Calculated properties

RhMn$_{2}$Cr (space group P4/mmm) by r²SCAN -> reflection dip wavelength λ$_{dip}$ 480 nm, reflectance at the dip 45 %
Zn$_{5}$Cu$_{4}$Hf (space group P4/mmm) by r²SCAN -> reflection dip wavelength λ$_{dip}$ 420 nm, reflectance at the dip 41 %
NiFeTi$_{2}$ (space group Fm$\bar{3}$m) by r²SCAN -> reflection dip wavelength λ$_{dip}$ 460 nm, reflectance at the dip 49 %
HfRu6Ga5 (space group Cmmm) by r²SCAN -> reflection dip wavelength λ$_{dip}$ 670 nm, reflectance at the dip 33 %